an isolated pair of neutral Na and Cu atoms, lowest electronic state found, head-on collision, by centre-of-mass energy / scalar-relativistic PBE0 (remark: not checked against measurements) / apsis of the collision at 1000 eV 0.426 Å / apsis of the collision at 3000 eV 0.2812 Å
bare W(110), inhibitor layer of butanal (bound by butanal → C4H7O* + ½ H2), 1.48 nm² cell / rev-vdW-DF2//r2SCAN+rVV10 (remark: r2SCAN+rVV10 missed its lab check on layers' densities and losses) / saturated surface coverage, with filling stopped when sites run out or the energy gain per further molecule is more than 2.0 eV below that of the first 4.0 molecules per nm²
pristine Ru(0001), reaction HfI4 → HfI3* + I* at a full inhibitor layer of pyridine (bound by pyridine → pyridine*; 2.5 per nm²), less one molecule per cell,, cell footprint 1.57 nm² / optB88-vdW//r2SCAN+rVV10 (remark: not checked against measurements; other bonds change too; the inhibitors move aside, over an unknown barrier) / transition-state energy referenced to the reactants at infinite separation -3.40 eV / transition-state energy relative to the adsorbed state 0.23 eV / inhibitor-induced shift in transition-state energy (inhibited minus uninhibited surface, each at its best site) 1.24 eV / reaction energy with the products still adsorbed, referenced to the separated reactants -3.52 eV
MoHF₅(a) → MoF₅(a) + H(a) on the Mo(110) facet / harmonic transition-state theory on rev-vdW-DF2 (remark: this method missed its lab check on barriers; the barrier may be too low, as DFT didn't follow the whole path) / log10 k_f(200 °C) in s⁻¹ 7.6 / log10 k_f(300 °C) in s⁻¹ 8.6 / log10 k_f(400 °C) in s⁻¹ 9.3 / log10 of the site-normalized backward rate constant in s⁻¹ at unit coverages, 300 °C 0.9
bare Cu(111) surface, Cl atom (bonded to 3 Cu of the surface) of the adsorbed product of the step MoO2Cl2 → MoO2Cl* + Cl*, adsorption density 1.14 nm⁻² / PBEsol ΔSCF on r2SCAN+rVV10 geometries (remark: not checked against measurements; the product may have lower forms) / chemical shift of the chlorine 2p3/2 binding energy relative to chlorine bonded to molybdenum in MoO₂Cl₂ vapour, corrected by adding the work function of the adsorbate-free surface -3.27 eV
NH₂/NH-terminated amorphous Si₃N₄ (4.3 NH₂/nm², 4.3 NH/nm²), inhibitor layer of benzenethiol (bound by PhSH + NH2* → C6H5S* + NH3), cell footprint 1.16 nm² / r2SCAN+rVV10 (remark: this method missed its lab check on layers' densities and losses; one patch of a glass that a learned potential made; the slab has a lower form; this layer may not form) / saturated surface coverage, with filling stopped when sites run out or the energy gain per further molecule is more than 0.6 eV below that of the first 3.4 molecules per nm²
amorphous InGaZnO4, In atom (bonded to 5 O and 1 H; to 5 O without the defect; 2.16 Å from the defect) at interstitial H (charge -1; as H on metal; nearest metals Zn at 1.7 Å, Zn at 1.8 Å, In at 2.2 Å, Zn at 2.5 Å and In at 3.2 Å) / r2SCAN (remark: not checked against measurements; a learned potential made the glass; usually not the lowest form at this charge; without the cell's charged background, about 0.2 eV higher per unit of positive charge; with the core hole its sign may differ) / ΔE_B(In 1s, initial state) with respect to the pristine-film In average 0.28 eV / In 1s BE shift (initial state only, same atom, defective minus pristine) -0.03 eV
gaseous PMe, name: methylphosphorus / CCSD(T)//ωB97X-D3(BJ) (remark: not checked against measurements) / IE_v 9.07 eV / AIE 8.89 eV / electron affinity at the fixed neutral geometry 0.52 eV / adiabatic EA 0.60 eV / negative-ion vertical detachment energy 0.59 eV
[AsCl₂(OH)](aq) + H₂O ⇌ [AsCl₂(OH)₂]⁻(aq) + H⁺(aq) / r2SCAN-D4/SMD//B3LYP-D4 with no outer waters and a literature proton hydration energy (remark: the same calculation in ωB97M-V/SMD missed its lab check; the method's mean absolute error on like measurements is 4.0 log units) / acidity constant pK_a at 25 °C 1.2
aqueous [Cu(C2H4N4)(H2O)5]²⁺, octahedral, doublet, ligand bound by 1 ring N, protonated at ring N; ligand, in any protonation state: 3-amino-1,2,4-triazole / B3LYP-D4/C-PCM with no outer waters / bond distance d(O–H) for the H with the most positive atomic charge 0.973 Å / zero point energy E_ZP 526.7 kJ/mol / CN(Cu) 6
initially bare AlN(10-10), after adsorbing 4.3 F per nm², reaction 1/2 F2(g) → F(surface), 0.93 nm² cell / rev-vdW-DF2//r2SCAN+rVV10 (remark: not checked against measurements; a rebuilt layer, which a real surface needn't reach) / average reaction energy from zero to this coverage -4.03 eV / avg. reaction energy, initial coverage 2.2 nm⁻², final coverage as stated -4.36 eV
RhCl(PF₃)₂(ads) on H-precovered Rh(111) with an H areal density of 5.1 × 10^14 cm⁻², 1.57 nm² of surface per periodic cell / rev-vdW-DF2 (remark: this method missed its lab check on clean surfaces; it may split as it lands) / adsorption energy ΔE_ads (exothermic negative) -3.26 eV / adsorption energy penalty vs. the clean surface (positive = weaker binding) 0.07 eV
gas-phase reaction TaCl4(OH) → TaCl3(OH) + Cl / r2SCAN-D4//PBE0-D3(BJ) / bond dissociation enthalpy at 298 K 383.7 kJ/mol
MgO (space group Fm-3m, cubic), under [110] uniaxial tensile stress / r2SCAN (remark: past the first instability in r2SCAN) / strain energy at 32.5% tensile strain 482.1 meV per atom
dissociation step *SiCl₃CH₂CHCH₂ → *CH₂CHCH₂ + *SiCl₃ on the (111) facet of NiSi terminated by both Ni and Si / harmonic transition-state theory on optB88-vdW//rev-vdW-DF2 (remark: the same calculation in rev-vdW-DF2 missed its lab check on barriers; only an estimate, as no saddle converged) / log10 k_f(200 °C) in s⁻¹ -8.9 / log10 k_f(300 °C) in s⁻¹ -4.9 / log10 k_f(400 °C) in s⁻¹ -2.1 / log10 of the site-normalized backward rate constant in s⁻¹ at unit coverages, 300 °C -13.3 / log₁₀ of the surface reaction probability per collision from the gas phase at 300 °C -8.3
α-quartz SiO₂, (Oᵢ–C_{Si}) defect complex, charge 0, C1 symmetry, atom: the defect's O, with 1 C and 1 O as neighbours / r2SCAN / bond angle C-O-O 110 degrees
gas-phase DEA reaction GeCl₃(NH₂) + e⁻ → GeCl₂(NH₂) + Cl⁻ / B2GP-PLYP-D3(BJ)//ωB97X-D3(BJ) (remark: not checked against measurements) / reaction threshold energy from thermochemistry at 0 K 0.33 eV
the reaction Nb(N(CH3)2)5(g) + 2 SiH3N(CH3)2(g) → NbSi2(s) + 7 CH3NCH2(g) + 13/2 H2(g) / ωB97M-V with measured sublimation enthalpies and rev-vdW-DF2's formation energy of the solid (remark: this method missed its lab check) / ΔH_r at 298 K 5.95 eV
a 2-atom W cluster on TiN(111), with a full layer of NH in the places of the next N, unreacted with the surface / PBEsol (remark: the same calculation in r2SCAN+rVV10 missed its lab check; rests on an intact structure that is metastable against reacting with the surface; an idealized termination) / energy of the heaped or upright form less the flat-lying form 1.79 eV
gas-phase dissociation GaMe(OiPr)⁻ → Ga(OiPr) + CH3⁻ / ωB97M-V//ωB97X-D3(BJ) (remark: not checked against measurements) / dissociation energy at 0 K 2.32 eV
the gas-phase dissociative electron attachment e⁻ + MoOF → MoF⁻ + O / CCSD(T)//ωB97X-D3(BJ) (remark: not checked against measurements; some of this molecule's thresholds have a large triples correction; a ground state's spin is unsure) / reaction threshold energy from thermochemistry at 0 K 5.68 eV
aqueous conversion of [Co(NH3)6]²⁺ (octahedral, quartet) to [Co(NH3)6]²⁺ (octahedral, doublet) / ωB97M-V/SMD//B3LYP-D4 with no outer waters (remark: not checked against measurements) / ΔG° at 25 °C 40.9 kJ/mol
Cu2O(100) with 5.6 bridging OH per nm² (a model of copper's native oxide), reaction O-H* + Ru(EtCp)(dmpd) → O-Ru(EtCp)* + Hdmpd (Ru(EtCp)(dmpd) = (2,4-dimethylpentadienyl)(ethylcyclopentadienyl)ruthenium), 1.43 nm² cell, gas at 10 Pa / transition-state theory on rev-vdW-DF2//r2SCAN+rVV10 (remark: this method missed its lab check on sticking probabilities; crowded by its periodic images; the saddle may be that of another motion) / log10 of the net rate per site in s⁻¹ at 150 °C, ignoring competing reactions -6.4 / log10 of the net rate per site in s⁻¹ at 250 °C, ignoring competing reactions -5.5 / log10 of the net rate per site in s⁻¹ at 350 °C, ignoring competing reactions -4.9 / log10 of the net rate per site in s⁻¹ at 450 °C, ignoring competing reactions -4.5
amorphous In-Ga-Zn-O (In:Ga:Zn = 5:1:6), O atom (of a hydroxyl; neighbours In at 2.10 Å (which has 4 O), In at 2.26 Å (6 O); H at 0.979 Å; 0.98 Å from the defect) at interstitial H (charge +1; as a hydroxyl; nearest metals Zn at 2.5 Å, Zn at 2.6 Å, In at 2.6 Å, In at 2.6 Å and In at 2.8 Å), broadening width 1 eV, energies corrected to reproduce the experimental peak in ZnO / r2SCAN with a full core hole (remark: such values missed their lab check; a learned potential made the glass) / rising-edge energy at 0.25 Mb in the O K-edge absorption spectrum 532.83 eV / centre of gravity of the oxygen K-edge X-ray absorption spectrum over 528–548 eV 539.06 eV / E_peak (O K-edge XAS, peak 1 of 2) 537.3 eV / energy of the 2nd of 2 peaks in the O K-edge XANES 543.0 eV